With rev-vdW-DF2, we obtain for the band of the bend of OH bonded to Si (mixed with the Si-O stretch of OH bonded to Si; motion of the slab's own bonds; the lower in wavenumber of 2 such; one mode per cell) at the reacting site before the step O-H* + SiMe3Cl → O-SiMe2Cl* + CH4 on amorphous SiO2 with 4.1 OH per nm² (1.5 nm² cell) (remark: not checked against measurements; one small patch, and a learned potential made the glass; less sure, as it couples to atoms that were held) an IR intensity per cell with the field normal to the surface of 20 km/mol.
With DFT (PBEsol), we obtain for the band of the Ge-H stretch of GeH bonded to three Si (one mode per cell) at the reacting site after the step AsH3(g) → AsH2* + H* (at neighbouring atoms of two dimers in one row (bare Si and bare Ge)) on clean 2×1-reconstructed Si(001) surface (2.4 nm² surface cell) (remark: not checked against measurements; the product may have lower forms) an IR intensity per cell with the field normal to the surface of 8.8 km/mol.
With rev-vdW-DF2, we obtain for the band of the antisymmetric N-H stretch of NH2 bonded to Si (one mode per cell) at the reacting site before the step N-HfCl3* + NH3 → N-HfCl2(NH2)* + HCl (earlier: HfCl4 binds at N-H and loses Cl as HCl) on β-Si3N4(0001) with 6.0 NH2 and 6.0 NH per nm² (1.5 nm² cell) (remark: not checked against measurements) an IR intensity per cell with the field normal to the surface of 1.3 km/mol.
With rev-vdW-DF2, we obtain for the band of the Ge-O stretch of OH bonded to Ge (2 modes per cell) at the reacting site after the step O-H* + SiMe3(NMe2) → O-SiMe3* + HNMe2 on Ge(100)-2×1 saturated with one OH and one H per dimer (OH groups aligned on one side of the row) (1.3 nm² surface cell) (remark: not checked against measurements; the product may have lower forms) an IR intensity per cell with the field normal to the surface of 32 km/mol.